First-principles data

| Formula | System | Functional | Remark | Result |
|---|---|---|---|---|
| adsorbate-free Si(001)-(2x1) | band of the Si-As stretch of AsH2 bonded to Si (mixed with the motion of the slab's own bonds; one mode per cell) at the reacting site after the step AsH3(g) → AsH2* + H* (at the two atoms of one dimer (bare Si and bare Ge)), A_cell = 2.4 nm² | rev-vdW-DF2 | the product may have lower forms; less sure, as it couples to atoms that were held | harmonic frequency 388 cm^-1 |
| amorphous W2N with one added Al atom | relaxed from the largest voids, site-averaged | RPBE on r²SCAN geometries | the same calculation in r2SCAN missed its lab check; a learned potential made the glass; other atoms move most in some hops; the glass settled further at some sites; single hops understate the barrier to diffusion | lowest single-hop migration barrier 1.60 eV; dissolution energy at the saddle point of the lowest-barrier hop, relative to bulk Al 1.69 eV |
| oxidation of the Si–Si bond in the silicon cluster model SiH2(OH)-SiF3 by HO2⁻ in aqueous solution | reactants plus 3 explicit H2O, etchant conc. 1 M, multistep oxidative route | PBE0-D3(BJ)/SMD//B3LYP-D4 | this method missed its lab check | free energy of activation ΔG_act (25 °C, max. rise from reactants or any prior minimum) 23.2 kJ mol⁻¹; log10 of the Eyring rate constant per bond (s⁻¹) at 25 °C and 1 M etchant 8.7 |
| O at the Σ11 (332)[1-10] symmetric tilt grain boundary in bcc Mo | one solute atom per 0.93 nm² | RPBE | only its sign in r2SCAN was checked against measurements | Rice-Wang change in cleavage work per impurity atom (negative when embrittling), impurity left in place on cleavage -1.26 eV |